First-principles data

DFT (LDA) predicts that NpAs (Fm-3m) (remark: without LO-TO splitting) has a highest zone-center phonon of 200 cm⁻¹.

DFT (PBEsol) predicts that PbHgZn2Te4 (P3m1) (remark: without LO-TO splitting) has a highest zone-center phonon of 168 cm⁻¹.

r2SCAN+D3(BJ) predicts that C₃S₈ (P1̄) (at p = 2 GPa) (remark: without LO-TO splitting) has a highest zone-center phonon of 1447 cm⁻¹.

MACE-MPA-0 (machine-learned potential) predicts that Zn6InO8 (Fm-3m) (remark: without LO-TO splitting) has a highest zone-center phonon of 482 cm⁻¹.

rVV10 gives C₁₄H₂₂Cl₂Cu₂N₄O₂ (P1̄) (at p = 2 GPa) (remark: without LO-TO splitting) a highest zone-center phonon of 3195 cm⁻¹.

DFT (PBEsol) predicts that InVNbC (P3̄m1) (remark: without LO-TO splitting) has a highest zone-center phonon of 678 cm⁻¹.

MACE-MPA-0 (machine-learned potential) predicts that GaCo₄Ru₃ (P4/mmm) (remark: without LO-TO splitting) has a highest zone-center phonon of 211 cm⁻¹.

PET-OMat-S (machine-learned potential) gives InGa6N4Sb3 (Cm) (remark: without LO-TO splitting) a highest zone-center phonon of 695 cm⁻¹.

PET-OMat-S+D3(BJ) (machine-learned potential) predicts that C10H10Cl2CdN6O2 (P-1) (at 1 GPa) (remark: without LO-TO splitting) has a highest zone-center phonon of 3414 cm⁻¹.

SevenNet-0 (machine-learned potential) predicts that Cu₃CaSi₂ (P6₃/mmc) (remark: without LO-TO splitting) has a highest zone-center phonon of 309 cm⁻¹.

PET-OMat-S (machine-learned potential) gives GaAlNi₅Ca (Cmcm) (remark: without LO-TO splitting) a highest zone-center phonon of 361 cm⁻¹.

SevenNet-0 (machine-learned potential) gives Cu8Al3 (C2/m) (remark: without LO-TO splitting) a highest zone-center phonon of 309 cm⁻¹.

MACE-MPA-0 (machine-learned potential) gives Mg₅PbSe₆ (C2/m) (remark: without LO-TO splitting) a highest zone-center phonon of 274 cm⁻¹.

SevenNet-0 (machine-learned potential) gives Al₄B₂As₅Sb (P3m1) (remark: without LO-TO splitting) a highest zone-center phonon of 569 cm⁻¹.

SevenNet-0 (machine-learned potential) predicts that AlGaBAs₃ (Cm) (remark: without LO-TO splitting) has a highest zone-center phonon of 573 cm⁻¹.

PET-OMat-S (machine-learned potential) predicts that Zn₃Rh₁₂Cr (P4/mmm) (remark: without LO-TO splitting) has a highest zone-center phonon of 228 cm⁻¹.